Calculated properties

DFT (PBEsol) gives a film, in (110) orientation, of Ir$_{8}$Mg (about 12 Å thick ({100} on the underlying cubic axes), with Pt for the outermost Ir) a mean nearest-neighbour distance of 2.659 Å, a vertical distance between the top and bottom atoms of 9.494 Å and a separation between a replacement atom and the closest atom in the rest of the thin film of 2.653 Å.
DFT-LDA predicts that a neutral O vacancy defect in cubic In$_{2}$Sc$_{6}$O (Fm$\bar{3}$m, no. 225) (36-atom cell) has a mean density of states in a window of roughly ±0.4 eV centred on E$_{F}$ of 1.075 states/eV per atom.
DFT (PBEsol) predicts that the (001) surface of orthorhombic InCa$_{3}$N$_{3}$ (Cmcm, no. 63) (12.5 Å film) has an IP of 3.57 eV.
r2SCAN meta-GGA gives the (100) surface of tetragonal Al$_{5}$Ni$_{2}$Ti (I4/mmm, no. 139) (5.9 Å film) a work function Φ of 4.55 eV.